First-principles data

crystal, symmetry, functional, rate of change of the band gap with pressure [meV/GPa], calculated change in band gap per unit volumetric strain [eV], d(log moment)/d(log volume), bulk modulus −V(∂P/∂V) [GPa]
ScIn2CrS6, R3, r²SCAN, 11.2, -0.98, 0.41, 87.3